1. triclinic Mo2Si4O7(PO4)4 [P-1], T = 300 K: r²SCAN+U median free path (heat carriers) 3.4 nm, median lifetime (heat carriers) 1.1 ps
2. monoclinic Al4TiO8 [C2/m], Si atom occupying an Al lattice site, Wyckoff position 4i (0.46, 0, 0.29), at the chemical potential limit that most favours the defect: r²SCAN with HSE06 band edges (remark: further charges may be stable; Its formation energy is below zero at every Fermi level, so either the crystal takes up this defect in bulk, or a competing phase that would limit it isn't listed) formation energy with Fermi level at valence band top (charge 0) -0.29 eV
3. Sc2NiOs3 [R-3m], 189Os Mössbauer spectrum: DFT-r2SCAN quadrupole coupling (Os) -13.35 mm/s, field gradient Vzz (Os) -18.7 ×10²¹ V/m², field gradient's asymmetry (Os) 0.79
4. tetragonal CuAuGa2Te4 [I-4]: r²SCAN+rVV10 field gradient Vzz (Au) 0.78 ×10²¹ V/m², field gradient's asymmetry (Au) 0.00
5. amorphous Nb2O5, Co on Nb's site, mean over sites: DFT-HSE06 (remark: this method failed its lab check; a learned potential made the glass; only 1 of 6 sites gave a value) effective correlation energy U (charge -3) 2.62 eV
6. skutterudite IrSb3, r²SCAN-relaxed geometry: G0W0 from r²SCAN, plus r²SCAN's shift by spin-orbit coupling computed band gap 0.52 eV
7. monoclinic CrCoNi3 [P21/m]: r²SCAN + SOC orbital moments (spins along [1 0 0.07], Co) 0.078 μB
8. ZrMo2Fe9 [R-3m]: r²SCAN + SOC orbital moments (spins along c, Zr) -0.019 μB, orbital moments (spins along c, Mo) 0.008 μB, orbital moments (spins along a, Zr) -0.015 μB, orbital moments (spins along a, Mo) 0.012 μB
9. RbZr2(PO4)3 [R-3c], at 300 K: DFT-r2SCAN lattice thermal conductivity (a) 1.6 W/(m K), lattice thermal conductivity (b) 1.6 W/(m K), lattice thermal conductivity (c) 1.7 W/(m K)
10. monoclinic Ba4PtN [C2/m]: r²SCAN+rVV10 states at Fermi level 0.48 per eV per atom, unenhanced Sommerfeld coefficient 6.72 mJ/(mol K²)
11. orthorhombic RuAuAl2 [Cmmm], 197Au nuclear gamma resonance (NGR) spectrum: DFT-r2SCAN quadrupole splitting (Au) -2.62 mm/s, field gradient Vzz (Au) -21.9 ×10²¹ V/m², field gradient's asymmetry (Au) 0.90
12. orthorhombic BaSbO2Cl [Cmcm], Sb-on-Ba antisite defect: r²SCAN with HSE06 band edges (remark: further charges may be stable) zero phonon line (hole capture at charge -1) 2.85 eV, relaxation energy (hole capture at charge -1) 1.02 eV, mean phonon energy (hole capture at charge -1) 36 meV, classical barrier to nonradiative capture (hole capture at charge -1) 0.83 eV, emission peak if radiative (hole capture at charge -1) 1.84 eV, emission width at 300 K (hole capture at charge -1) 0.58 eV
13. P63mc PbI2 (0001) [4H polytype] on F-43m AlAs (110): r²SCAN+rVV10 with HSE06 band edges (remark: this method missed its lab check) conduction offset (film less substrate) -0.82 eV
14. zinc-blende GaSb [F-43m]: revTPSS volume 28.8 Å³ per atom
15. rhombohedral Ba2MgB6O12 [R-3], La atom occupying a Ba lattice site, at the allowed chemical potentials that minimize its formation energy: r²SCAN with HSE06 band edges formation energy with Fermi level in mid gap 0.29 eV
16. Ba2Ni [C2/m]: r²SCAN+rVV10 states at the Fermi level 0.80 per eV per atom